Al3 Ga1 O6 (space group R3, No. 146), -1% biaxial strain parallel to (0001); PET-OMat-S (machine-learned potential); E(ε) − E(0) 3.005 meV atom⁻¹; average in-plane normal stress (+ tensile, − compressive) -5.359 GPa
matlockite (PbFCl) (space group P4/nmm), -4.5% uniaxial strain along [001]; DFT-PBE; average electronic part of the relative permittivity 4.618; isotropically averaged refractive index n(λ → ∞) 2.149; refractive index difference n$_e$ − n$_o$ -0.084; vs measured: unstrained PbFCl (matlockite, P4/nmm): refractive index 2.1 (at 589 nm)